First-principles data

| Crystal | System | Functional | Remark | Result |
|---|---|---|---|---|
| amorphous SiO2 with 4.1 OH per nm² | etch step (*O)2SiF2 + HF(g) → (*O)SiF3 + *OH (HF breaking the Si-O back bond), at a site where one Si atom starts bonded to F at 1.58, F at 1.58, O at 1.59, O at 1.61 Å, 1.45 nm² cell | transition-state theory on ωB97M-V//r²SCAN+rVV10 with a CCSD(T) cluster correction | r2SCAN+rVV10 missed its lab check on barriers; one patch of a glass that a learned potential made; one site of one small amorphous model; the surface is metastable, as it has a lower form | log10 of the rate of crossing the barrier in s⁻¹ (from the gas at 1 Torr, per free site, 25 °C) -8.7; log10 of the rate of crossing the barrier in s⁻¹ (from the gas at 1 Torr, per free site, 250 °C) -4.0; log10 of the rate of crossing the barrier in s⁻¹ (from the gas at 1 Torr, per free site, 600 °C) -1.4; log10 of the rate constant of crossing the barrier in s⁻¹ (from the adsorbed state, 25 °C) -2.8; log10 of the rate constant of crossing the barrier in s⁻¹ (from the adsorbed state, 250 °C) 3.8 |
| H-covered Ge(001)-2×1 | reaction GaCl3(g) + H* → GaCl2* + HCl(g) (exchange with a surface group; the two bonds swap partners) at a surface Ge atom, in-plane supercell area 2.56 nm² | transition-state theory on rev-vdW-DF2//r²SCAN+rVV10 | not checked against measurements; a lower path may exist | log10 of the rate of crossing the barrier in s⁻¹ (from the gas at 1 Torr, per free site, 300 °C) -0.8; log10 of the rate of crossing the barrier in s⁻¹ (from the gas at 1 Torr, per free site, 400 °C) -0.3; log10 of the rate of crossing the barrier in s⁻¹ (from the gas at 1 Torr, per free site, 500 °C) 0.0; log10 of the rate constant of crossing the barrier in s⁻¹ (from the adsorbed state, 300 °C) 4.6; log10 of the rate constant of crossing the barrier in s⁻¹ (from the adsorbed state, 400 °C) 5.9; log10 of the rate constant of crossing the barrier in s⁻¹ (from the adsorbed state, 500 °C) 6.8 |
| β-phase Si3N4(0001) with mixed surface termination, 6.0 NH2 plus 6.0 NH per nm² | etch step (*N)2(*NH)Si(NH2) + HF(g) → (*N)(*NH)SiF(NH2) + *NH (HF breaking the Si-N back bond (to *N), with a neighbouring group of the surface as the proton's relay), 1.50 nm² slab cell | transition-state theory on ωB97M-V//r²SCAN+rVV10 | r2SCAN+rVV10 missed its lab check on barriers | log10 of the rate of crossing the barrier in s⁻¹ (from the gas at 1 Torr, per free site, 25 °C) -21.6; log10 of the rate of crossing the barrier in s⁻¹ (from the gas at 1 Torr, per free site, 250 °C) -11.4; log10 of the rate of crossing the barrier in s⁻¹ (from the gas at 1 Torr, per free site, 600 °C) -5.9; log10 of the rate constant of crossing the barrier in s⁻¹ (from the adsorbed state, 25 °C) -21.5; log10 of the rate constant of crossing the barrier in s⁻¹ (from the adsorbed state, 250 °C) -7.0; log10 of the rate constant of crossing the barrier in s⁻¹ (from the adsorbed state, 600 °C) 0.8 |
| clean GaAs(001)-β2(2×4) | reaction SiH4(g) → SiH3* + H* (dissociative adsorption; SiH3 goes to the As atom and H to the Ga atom) at a threefold atom at the trench's edge and the dimer atom that it bears (bare Ga and bare As), 2.55 nm² cell | transition-state theory on HSE06-D3(BJ)//r²SCAN+rVV10 | r2SCAN+rVV10 missed its lab check on barriers | log10 of the rate of crossing the barrier in s⁻¹ (from the gas at 1 Torr, per free site, 400 °C) -1.9; log10 of the rate of crossing the barrier in s⁻¹ (from the gas at 1 Torr, per free site, 550 °C) -1.0; log10 of the rate of crossing the barrier in s⁻¹ (from the gas at 1 Torr, per free site, 700 °C) -0.3; log10 of the rate constant of crossing the barrier in s⁻¹ (from the adsorbed state, 400 °C) 3.8; log10 of the rate constant of crossing the barrier in s⁻¹ (from the adsorbed state, 550 °C) 5.2; log10 of the rate constant of crossing the barrier in s⁻¹ (from the adsorbed state, 700 °C) 6.2 |
| clean GaN(11-20) | reaction SiH4(g) → SiH3* + H* (dissociative adsorption; SiH3 goes to the N atom and H to the Ga atom) at two bonded surface atoms (bare Ga and bare N), 1.14 nm² cell | transition-state theory on rev-vdW-DF2//r²SCAN+rVV10 | r2SCAN+rVV10 missed its lab check on barriers | log10 of the rate of crossing the barrier in s⁻¹ (from the gas at 1 Torr, per free site, 700 °C) 2.2; log10 of the rate of crossing the barrier in s⁻¹ (from the gas at 1 Torr, per free site, 900 °C) 2.3; log10 of the rate of crossing the barrier in s⁻¹ (from the gas at 1 Torr, per free site, 1100 °C) 2.3; log10 of the rate constant of crossing the barrier in s⁻¹ (from the adsorbed state, 700 °C) 10.6; log10 of the rate constant of crossing the barrier in s⁻¹ (from the adsorbed state, 900 °C) 11.0; log10 of the rate constant of crossing the barrier in s⁻¹ (from the adsorbed state, 1100 °C) 11.3 |
| Si0.5Ge0.5(100) fully covered by OH–Si–Ge–H dimers, with the adsorbates on alternating sides of the row | etch step (*Ge)2(*GeH)Si(OH) + HBr(g) → (*Ge)2(*GeH)SiBr + H2O(g) (HBr replacing OH), reacting Si: initial d(Si-O) = 1.66 Å, d(Si-Ge) = 2.39, 2.39, 2.46 Å, 1.66 Å bond broken, 1.22 nm² supercell | transition-state theory on RPBE//r²SCAN+rVV10 | r2SCAN+rVV10 missed its lab check on barriers; one random arrangement of the alloy | log10 of the rate of crossing the barrier in s⁻¹ (from the gas at 1 Torr, per free site, 25 °C) -12.0; log10 of the rate of crossing the barrier in s⁻¹ (from the gas at 1 Torr, per free site, 250 °C) -5.9; log10 of the rate of crossing the barrier in s⁻¹ (from the gas at 1 Torr, per free site, 600 °C) -2.7 |
| otherwise H-covered Si(110) | reaction SiH2Cl2(g) → SiHCl2* + H* (dissociative adsorption) at two top atoms that surface each other across a trough (bare Si and bare Si), 1.25 nm² cell | transition-state theory on r²SCAN+rVV10 | this method missed its lab check on barriers; a barrierless path may exist | log10 of the rate of crossing the barrier in s⁻¹ (from the gas at 1 Torr, per free site, 400 °C) 3.1; log10 of the rate of crossing the barrier in s⁻¹ (from the gas at 1 Torr, per free site, 600 °C) 2.8; log10 of the rate of crossing the barrier in s⁻¹ (from the gas at 1 Torr, per free site, 800 °C) 2.7; log10 of the rate of crossing the barrier in s⁻¹ (from the gas at 1 Torr, per free site, 1000 °C) 2.7 |
| H-covered 4H-SiC(000-1) surface with steps one bilayer high | reaction SiHCl(g) + H* → SiH2Cl* (insertion in a surface bond) at a surface Si atom at a step's edge, in-plane supercell area 2.62 nm² | transition-state theory on rev-vdW-DF2//r²SCAN+rVV10 | not checked against measurements | log10 of the rate of crossing the barrier in s⁻¹ (from the gas at 1 Torr, per free site, 1100 °C) 2.8; log10 of the rate of crossing the barrier in s⁻¹ (from the gas at 1 Torr, per free site, 1350 °C) 2.7; log10 of the rate of crossing the barrier in s⁻¹ (from the gas at 1 Torr, per free site, 1600 °C) 2.7; log10 of the rate constant of crossing the barrier in s⁻¹ (from the adsorbed state, 1100 °C) 10.5; log10 of the rate constant of crossing the barrier in s⁻¹ (from the adsorbed state, 1350 °C) 10.8; log10 of the rate constant of crossing the barrier in s⁻¹ (from the adsorbed state, 1600 °C) 11.0 |
| clean m-HfO2(001) | etch step *Hf + *OH + HF(g) → *Hf-F + H2O(g) (HF turning OH into H2O; once the site has reacted with 1 HF), 1.06 nm² slab cell | transition-state theory on ωB97M-V//r²SCAN+rVV10 | not checked against measurements; a lower path may exist; the products lie above the transition state; the surface is metastable, as it has a lower form | log10 of the rate of crossing the barrier in s⁻¹ (from the gas at 1 Torr, per free site, 250 °C) 3.1; log10 of the rate of crossing the barrier in s⁻¹ (from the gas at 1 Torr, per free site, 600 °C) 2.9; log10 of the rate constant of crossing the barrier in s⁻¹ (from the adsorbed state, 25 °C) 1.3; log10 of the rate constant of crossing the barrier in s⁻¹ (from the adsorbed state, 250 °C) 6.3; log10 of the rate constant of crossing the barrier in s⁻¹ (from the adsorbed state, 600 °C) 8.9 |